GGA-PBEsol predicts that an isolated sheet of CuSnO₂ (under an in-plane biaxial strain of +0.8%) has a N(E) within ~0.2 eV of EF of 0.273 states/eV per atom, an E_strained − E_unstrained of 1.361 meV/atom and an average in-plane stress σ2D (+ tensile, − compressive) of 0.909 N/m.

GGA-PBEsol predicts that rhombohedral elemental antimony in R3̄m, rhombohedral (remark: doubtful) has a N(E) within ~0.2 eV of EF of 0.086 states/eV per atom.

GGA-PBEsol gives NbVN₂ in P4/mmm, tetragonal a N(E) within ~0.2 eV of EF of 0.711 states/eV per atom and a mean Fermi velocity ⟨vF⟩ of 4.801 10⁵ m/s.

TPSS predicts that SiSn in Fm3̄m, cubic (remark: doubtful) has a N(E) within ~0.2 eV of EF of 0.514 states/eV per atom.

GGA-PBE gives Ni₂InSn in P4mm, tetragonal (at 4 GPa) a N(E) within ~0.2 eV of EF of 0.380 states/eV per atom and a mean Fermi velocity ⟨vF⟩ of 6.023 10⁵ m/s.

GGA-PBE gives CaTiAsBr in Pmm2 a N(E) within ~0.2 eV of EF of 0.741 states/eV per atom, a mean Fermi velocity ⟨vF⟩ of 2.694 10⁵ m/s, a spin polarization near EF of 74.47 % and a maximum spin magnetic moment on a single atom of 1.478 μ_B.

GGA-PBE predicts that Ti₂CoAl₃ in P4mm, tetragonal (at 7.5 GPa) has a N(E) within ~0.2 eV of EF of 0.733 states/eV per atom.

GGA-PBE gives CdCuO₂ in R3m, rhombohedral (+1% axial strain along [0001] at fixed cross-section) a N(E) within ~0.2 eV of EF of 0.805 states/eV per atom, a mean Fermi velocity ⟨vF⟩ of 1.807 10⁵ m/s, a spin polarization near EF of -35.06 %, a maximum spin magnetic moment on a single atom of 0.311 μ_B and an E_strained − E_unstrained of 0.354 meV/atom.

GGA-PBE gives Pd₄SiGe₃ in Pm, monoclinic (lattice fixed to that of Ni₄SiGe₃) a N(E) within ~0.2 eV of EF of 0.234 states/eV per atom.

GGA-PBE predicts that CuCoAl₂ in Fm3̄m, cubic has a N(E) within ~0.2 eV of EF of 0.532 states/eV per atom, a mean Fermi velocity ⟨vF⟩ of 5.406 10⁵ m/s, a VRH shear modulus G of 63.64 GPa, a Hill-averaged Young's modulus of 166.9 GPa, a c11 of 184.8 GPa and a c12 of 129.1 GPa.

RPBE predicts that Ni2CuZn3 in P4/mmm (-1% biaxial strain in the (110) plane) has a N(E) within ~0.2 eV of EF of 0.424 states/eV per atom, an E_strained − E_unstrained of 1.886 meV/atom and a direction-averaged in-plane stress σip (positive for tension) of -2.263 GPa.

r²SCAN gives niobium(III) nitride in P6̄2m, hexagonal a N(E) within ~0.2 eV of EF of 0.125 states/eV per atom and a relative energy E_rel vs. the WC-type polymorph of -5.04 meV/atom.

revTPSS predicts that Na₂ScBiSb in P4/nmm, tetragonal has a N(E) within ~0.2 eV of EF of 0.784 states/eV per atom.

r²SCAN predicts that SrSnTi₂Se₆ in P4/mmm, tetragonal (remark: doubtful) has a N(E) within ~0.2 eV of EF of 0.318 states/eV per atom.

LDA gives ReSeTe in P6̄m2, hexagonal a N(E) within ~0.2 eV of EF of 0.983 states/eV per atom.

r2SCAN+rVV10 gives CoNi2Si6 in Immm (-1% uniaxial strain along [010]) a N(E) within ~0.2 eV of EF of 0.127 states/eV per atom.

r²SCAN gives HgIn in R3̄m, rhombohedral a N(E) within ~0.2 eV of EF of 0.412 states/eV per atom and a mean Fermi velocity ⟨vF⟩ of 12.89 10⁵ m/s.

PW91 gives HfZrWNb₂N₅ in Imm2, orthorhombic a N(E) within ~0.2 eV of EF of 0.351 states/eV per atom.

GGA-PBEsol gives HfCrN2 in P3m1 (on the lattice of HfWN2) a N(E) within ~0.2 eV of EF of 0.717 states/eV per atom, a mean Fermi velocity ⟨vF⟩ of 2.541 10⁵ m/s, a spin polarization near EF of -24.28 % and a maximum spin magnetic moment on a single atom of 2.210 μ_B.

GGA-PBEsol predicts that Pt4Ge3Si3 in P-6m2 (+3% uniaxial strain along [11-20]) has a N(E) within ~0.2 eV of EF of 0.350 states/eV per atom.

r2SCAN+rVV10 gives Nb₅S₄ in I4/m, tetragonal a N(E) within ~0.2 eV of EF of 0.499 states/eV per atom.

RPBE predicts that an isolated sheet of MnBiInTe₄ has a N(E) within ~0.2 eV of EF of 0.212 states/eV per atom, a spin polarization near EF of 48.85 % and a maximum spin magnetic moment on a single atom of 4.089 μ_B.

GGA-PBEsol gives PtIr₂Al₆ in Pmmm, orthorhombic (-1% (001) biaxial strain) a N(E) within ~0.2 eV of EF of 0.382 states/eV per atom, an E_strained − E_unstrained of 4.006 meV/atom and a direction-averaged in-plane stress σip (positive for tension) of -3.931 GPa.

MS2 gives an isolated sheet of Mo₂GeO₂ a N(E) within ~0.2 eV of EF of 0.880 states/eV per atom.